bixbyite In2O3 (Ia-3), Ge on In's site next to interstitial F, charge +1, spin 1/2, on the In site with 6 O at a mean 2.18 Å, about C1 symmetry, nucleus: In with 6 O at 2.12 to 2.28 Å, 3.55 Å from the atom with the most spin | HSE06 (remark: a lower, rearranged state exists; the isotropic part lacks core polarization) | isotropic ¹¹⁵In hyperfine coupling a -14.4 MHz | axial ¹¹⁵In hyperfine coupling b (A∥ = a + 2b) -0.59 MHz
InGaZnO4 (P2/m), interstitial O, Ga and Zn ordered in rows, charge -1, spin 1/2, about Cs symmetry, nucleus: In with 6 O at 2.12 to 2.24 Å, 5.96 Å from the atom with the most spin, mean of 2 alike | PBEsol on HSE06 geometries (remark: this charge is never the stable one; the state is in doubt; the isotropic part lacks core polarization) | isotropic ¹¹⁵In hyperfine coupling a -3.73 MHz | axial ¹¹⁵In hyperfine coupling b (A∥ = a + 2b) 1.57 MHz